DFT results

SiN:H (Si-rich, amorphous, H content 13 at.%, model Si52N56H16), reaction Si-N + H2 → Si-H + H-N of one molecule with one Si-N bond, with the unreacted molecule adjacent to a single typical 1.71 Å bond, target Si 4-fold coordinated by N, leaving N 3-fold by Si at 105° and 117° to the bond
functional: r²SCAN+rVV10
remark: the glass is a bond-switching model
interatomic distance from the attacked Si center to the leaving-group N: 1.71 Å
distance of the molecule's attacking hydrogen atom from the attacked silicon atom: 4.25 Å
H···H distance (attacking atom of the molecule to transferred atom): 0.75 Å
distance between the leaving N and the transferred H: 4.34 Å

amorphous SiBCN with 8 at.% H (Si28B24N54C8H10 model), reaction Si-N + HF → Si-F + H-N of one molecule with one Si-N bond, after reaction at a single typical 1.78 Å bond, target Si originally 4-fold coordinated by N, leaving N 3-fold by Si at 111° and 122° to the bond
functional: r²SCAN+rVV10
remark: the glass is a bond-switching model
interatomic distance from the attacked Si center to the leaving-group N: 2.99 Å
Si(attacked)–F(molecule) distance: 1.65 Å
distance of the transferred hydrogen atom from the molecule's fluorine atom: 2.62 Å
distance between the leaving N and the transferred H: 1.02 Å

hydrogenated amorphous silicon carbonitride (SiCN:H) with 39% H (modelled as Si36N22C28H54), reaction Si-N + HBr → Si-Br + H-N of one molecule with one Si-N bond, at one 1.76 Å bond picked as typical, with the attacked Si bonded to 1 H, 1 N and 2 C, and the leaving N to 3 Si at angles of 106° and 117° to the bond, in the product
functional: r²SCAN+rVV10
remark: the glass is a bond-switching model
interatomic distance from the attacked Si center to the leaving-group N: 2.97 Å
Si(attacked)–Br(molecule) distance: 2.28 Å
distance of the transferred hydrogen atom from the molecule's bromine atom: 3.25 Å
distance between the leaving N and the transferred H: 1.01 Å

Si2N2O glass, reaction Si-N + NH3 → Si-NH2 + H-N of one molecule with one Si-N bond, with the unreacted molecule adjacent to a single typical 1.75 Å bond, target Si 4-fold coordinated by N, leaving N 3-fold by Si at 90° and 151° to the bond
functional: r²SCAN+rVV10
remark: a learned potential made the glass; other bonds change too
interatomic distance from the attacked Si center to the leaving-group N: 1.76 Å
Si(attacked)–N(molecule) distance: 3.90 Å
distance of the transferred hydrogen atom from the molecule's nitrogen atom: 1.01 Å
distance between the leaving N and the transferred H: 3.70 Å

hydrogenated amorphous silicon carbonitride (SiCN:H) with 21% H (modelled as Si46N32C26H28), reaction Si-N + NH3 → Si-NH2 + H-N of one molecule with one Si-N bond, at one 1.84 Å bond picked for a low transition state, with the attacked Si bonded to 1 N and 3 C, and the leaving N to 3 Si at angles of 84° and 132° to the bond, at the transition state
functional: r²SCAN+rVV10
remark: the glass is a bond-switching model
interatomic distance from the attacked Si center to the leaving-group N: 2.58 Å
Si(attacked)–N(molecule) distance: 1.90 Å
distance of the transferred hydrogen atom from the molecule's nitrogen atom: 1.03 Å
distance between the leaving N and the transferred H: 1.89 Å

amorphous Si3N4, reaction Si-N + NH3 → Si-NH2 + H-N of one molecule with one Si-N bond, at one 1.8 Å bond picked for a low transition state, with the attacked Si bonded to 4 N, and the leaving N to 3 Si at angles of 114° and 115° to the bond, in the product
functional: r²SCAN+rVV10
remark: a learned potential made the glass; other bonds change too; the attacked bond doesn't fully break
interatomic distance from the attacked Si center to the leaving-group N: 2.01 Å
Si(attacked)–N(molecule) distance: 1.89 Å
distance of the transferred hydrogen atom from the molecule's nitrogen atom: 3.54 Å
distance between the leaving N and the transferred H: 1.03 Å

amorphous SiOCN with 11 at.% H (Si40O40N18C10H14 model), reaction Si-N + HF → Si-F + H-N of one molecule with one Si-N bond, at one 1.75 Å bond picked for a low product, with the attacked Si bonded to 2 O and 2 N, and the leaving N to 3 Si at angles of 125° and 126° to the bond, in the product
functional: r²SCAN+rVV10
remark: the glass is a bond-switching model
interatomic distance from the attacked Si center to the leaving-group N: 3.33 Å
Si(attacked)–F(molecule) distance: 1.58 Å
distance of the transferred hydrogen atom from the molecule's fluorine atom: 3.32 Å
distance between the leaving N and the transferred H: 1.01 Å

Si4O5N2 glass, reaction Si-N + NH3 → Si-NH2 + H-N of one molecule with one Si-N bond, at one 1.81 Å bond picked for a low transition state, with the attacked Si bonded to 2 O and 2 N, and the leaving N to 3 Si at angles of 86° and 150° to the bond, in the product
functional: r²SCAN+rVV10
remark: a learned potential made the glass
interatomic distance from the attacked Si center to the leaving-group N: 2.75 Å
Si(attacked)–N(molecule) distance: 1.70 Å
distance of the transferred hydrogen atom from the molecule's nitrogen atom: 3.09 Å
distance between the leaving N and the transferred H: 1.02 Å

a-SiN:H ([H] = 20 at.%, cell composition Si44N62H26), reaction Si-N + H2 → Si-H + H-N of one molecule with one Si-N bond, after reaction at a single typical 1.8 Å bond, target Si originally 4-fold coordinated by N, leaving N 3-fold by Si at 113° and 140° to the bond
functional: r²SCAN+rVV10
remark: the glass is a bond-switching model
interatomic distance from the attacked Si center to the leaving-group N: 2.95 Å
distance of the molecule's attacking hydrogen atom from the attacked silicon atom: 1.43 Å
H···H distance (attacking atom of the molecule to transferred atom): 2.53 Å
distance between the leaving N and the transferred H: 1.02 Å